Calculated properties

Within r2SCAN+rVV10, Li₃Nb₂VCo₃Al₃ [Cc] is found to have a volume of 12.9 Å³/atom.
Fe at the Ga position (Fe(Ga)) (site 2 of 3) in Ga₃AlBAs₅ [Cm] (1 out of 15) was studied in r2SCAN, where its calculated widest gap near the Fermi level equals 0.375 eV and its calculated gap between filled and empty levels equals 0.375 eV.
A neutral Cl-on-At antisite in Cs2PbCl2At2 [I4/mmm] (35-atom cell, from the pure elements) was studied in HSE06 (remark: doubtful: it includes the strain energy of another functional's geometry), where its defect formation energy equals -0.41 eV.
Ba4Rh2AgAuN2 [I4/mmm] was studied in LAK, where its volume equals 26.7 Å³/atom.